Within DFT-HSE06, zirconium on the vanadium site in VTe2 (space group P-3m1) (1 in 9) is found to have a density of states within about 0.4 eV of the Fermi level of 0.387 states/eV per atom, a spin polarisation near the Fermi level of 35.93 %, a net spin moment of the cell of 12.46 μB and a largest spin moment on one atom of 1.957 μB.

Within DFT-PBEsol, a neutral Al-on-Ga antisite in Sr2GaAl7 (space group P-4m2) (40-atom cell) is found to have a density of states within about 0.4 eV of the Fermi level of 0.278 states/eV per atom.

Hf3Zr3In (space group P6_3/m) was studied in HSE12s, where its density of states within about 0.4 eV of the Fermi level equals 0.753 states/eV per atom.

Within EV93, a neutral phosphorus vacancy defect in BaPd8P2 (space group C2/m) (33-atom cell) is found to have a density of states within about 0.4 eV of the Fermi level of 0.523 states/eV per atom.